When HfTiN in Cmmm, no. 65 (-2% uniaxial strain parallel to [010]) is calculated with GGA-PBEsol, the density of states within about 0.2 eV of the Fermi level is 0.451 states/eV per atom, the energy relative to the unstrained cell is 6.659 meV/atom and the uniaxial stress, positive in tension is -7.944 GPa. We ran optB88-vdW on Ba2AgSb in Fm-3m, no. 225 (+3% (001) biaxial strain, out-of-plane dimension fixed) and found that its computed smallest direct gap is 0.666 eV.